Q: What does r²SCAN give for rhombohedral Ta5CN4 (R-3m) (at 1.5 GPa)?
A: The electronic DOS in a window of about ±0.2 eV centered on the Fermi energy is 0.339 states/eV per atom.

Task: estimate the PBEsol+SOC result for orthorhombic FeGaZn (Pmmm).
Answer: electronic DOS in a window of about ±0.2 eV centered on the Fermi energy 0.506 states/eV per atom, largest single-site spin moment (m_max) 1.136 μB and maximum absolute site-resolved orbital moment m_orb 0.033 μB

Q: What does LDA (VWN) give for CrRhTe (Cmcm) (at 4 GPa)?
A: The electronic DOS in a window of about ±0.2 eV centered on the Fermi energy is 0.509 states/eV per atom.

Task: estimate the r²SCAN result for tetragonal Mn3Co3Pt2Ni2 (P4mm).
Answer: electronic DOS in a window of about ±0.2 eV centered on the Fermi energy 0.817 states/eV per atom, spin polarisation near the Fermi level 11.39 % and largest single-site spin moment (m_max) 3.352 μB